Simulation summary

Compound	Space group	Case	Method	Remark	Result
the (102)[010] symmetric tilt grain boundary in rutile TiO2	-	-	r2SCAN meta-GGA	may depend on the cell's size	closest O-O contact distance 2.46 Å; shortest O-Ti distance 1.73 Å; closest Ti-Ti contact distance 2.87 Å
Ru(cyclo[C(CH2CH3)CCHCHCH])(dmpd) adsorbed on Ru(10-15)	-	dmpd: 2,4-dimethylpentadienyl	RPBE//rev-vdW-DF2	the same calculation in rev-vdW-DF2 missed its lab check	formation energy, ΔE_form, using solid Ru, CH4 gas and H2 gas as references 14.33 eV
the gas-phase dissociative electron attachment e⁻ + TiCp2Cl2 → TiCp2Cl⁻ + Cl	-	-	r²SCAN-D4//ωB97X-D3(BJ)	not checked against measurements	thermodynamic threshold (T = 0 K) 2.56 eV
MoI4 adsorbate on Mo3Si(110), Si-terminated	-	-	rev-vdW-DF2	-	change in zero-point energy upon adsorption 0.02 eV; adsorbate net charge from Bader charge analysis -0.73 e; ΔΦ upon adsorption (1 adsorbate per 1.35 nm²) 0.13 eV; harmonic ν_max of the adsorbate 203 cm⁻¹
otherwise H-covered Si(001)-2×1	-	reaction PH2* + H* → PH* + H2(g) (elimination from an adsorbed fragment; the group's H leaves with the other site's H) at the two atoms of one dimer (Ge-PH2 and Ge-H), 2.36 nm² cell	HSE06-D3(BJ)//r²SCAN+rVV10	not checked against measurements; the path's product lies well above the lowest	ΔE_rxn (adsorbed products, before desorption) 2.13 eV
rhodium silicide (RhSi)	Pnma	V_Si	r2SCAN meta-GGA	not checked against measurements	migration volume ΔVm (∥ a) 4.5 Å3; harmonic transition state theory (hTST) attempt frequency for jumps along a 3.5 THz; imaginary mode frequency at the transition state (absolute value), hop along a 2.4 THz
In-Ga-Zn oxide (amorphous, 1:3:2 metal atomic ratio)	-	O atom (bonded to 2 Ga and 1 Zn; 3.46 Å from the defect) at an O vacancy holding one H (charge -1; as H on metal; the missing O was bonded to 3 Ga; nearest metals Ga at 1.4 Å, In at 2.1 Å, Zn at 2.4 Å, Ga at 3.3 Å and Ga at 3.4 Å)	r2SCAN meta-GGA	such values missed their lab check; a learned potential made the glass; metals trap two of the electrons, and in HSE06 such forms are almost never as stable as charge +1	electric quadrupole coupling constant C_Q of the O-17 nucleus 5.62 MHz; asymmetry ηQ of the quadrupole coupling tensor 0.74
amorphous HfO2 with 6.7 OH per nm²	-	tricarbonyl(trimethylenemethane)ruthenium adsorbed on a full inhibitor layer of (dimethylamino)trimethylsilane (bound by SiMe3(NMe2) + H* → SiC3H9* + C2H7N; 2.5 per nm²), less one molecule per cell,, 1.19 nm² cell, gas at 10 Pa	transition-state theory on rev-vdW-DF2//r²SCAN+rVV10	not checked against measurements; one patch of a glass that a learned potential made; with estimated vibrations	log10 of the equilibrium fractional coverage by the intact molecule at 250 °C, ignoring reactions -8.1
low-density a-InGaZnO4 (ρ = 4.75 g/cm³)	-	Ga atom (bonded to 4 O; 3.18 Å from the defect) at an O vacancy holding two H (charge +2; as one H on metal and a hydroxyl; the missing O was bonded to 2 In, 1 Ga and 1 Zn; nearest metals Ga at 1.9 Å, In at 2.2 Å, In at 2.6 Å, Zn at 2.6 Å and Zn at 3.5 Å)	HSE06 on r²SCAN geometries	such values missed their lab check; a learned potential made the glass	C_Q(⁷¹Ga) -16.7 MHz
gaseous RuO2F	-	name: fluorodioxoruthenium	ωB97M-V//ωB97X-D3(BJ)	not checked against measurements; spin-contaminated	vertical EA 2.87 eV
gas-phase reaction NiCl2(NH3) → NiCl2 + NH3	-	-	r²SCAN-D4//PBE0-D3(BJ)	this method missed its lab check	BDE at 298 K 116.3 kJ mol⁻¹
amorphous In-Ga-Zn oxide (In:Ga:Zn = 3:1:1)	-	H atom (neighbours Ga at 1.86 Å (which has 4 O), In at 2.29 Å (5 O); nearest O at 2.54 and 2.61 Å) at an O vacancy holding one H (charge +1; as H on metal; the missing O was bonded to 3 In and 1 Ga; nearest metals Ga at 2.0 Å, In at 2.3 Å, In at 2.4 Å, In at 2.5 Å and In at 2.9 Å)	HSE06 on r²SCAN geometries	such values missed their lab check, which had only other elements; a learned potential made the glass	²H quadrupole coupling constant C_Q 0.017 MHz; asymmetry ηQ of the quadrupole coupling tensor 0.32